Rh(111) slab, initially bare, with O surface coverage of 5.4 atoms per square nanometre, 0.75 nm² cell by r2SCAN+rVV10 (remark: from a provisional projection; r2SCAN+rVV10's magnetism here may be an artefact) => mean ICOHP of the intact back bonds to Rh before the modification (surface Rh bonded to 1 O of the added atoms) -1.27 eV, mean ICOHP of the intact back bonds to Rh after the modification (surface Rh bonded to 1 O of the added atoms) -1.12 eV